Computed values

rev-vdW-DF2 predicts that the decomposition of adsorbed SiCl₂N(C(CH₃)(NCH(CH₃)₂))(CH(CH₃)₂) to adsorbed N,N'-diisopropylacetamidinate and adsorbed SiCl₂ on the silicon-terminated (111) surface of NiSi₂ (iPr-amd: N,N'-diisopropylacetamidinate) has a N-Si distance in the transition state (breaking bond) of 2.66 Å, a magnitude of the transition state's imaginary frequency (rigid slab) of 83 cm-1, a net Bader charge on the adsorbate in the transition state of -0.73 e and a zero-point correction to the forward barrier of -0.05 eV.